Simulation summary

| formula | case | functional | remark | ionisation energy (from the bulk band edge, mean of both faces) [eV] |
|---|---|---|---|---|
| free-standing (-101) slab of monoclinic (P21/c) HfO2 with 6 cation layers | bare | one-shot HSE06 on r2SCAN+rVV10 orbitals and geometries | this method missed its lab check; the k-mesh can miss a band edge | 7.55 |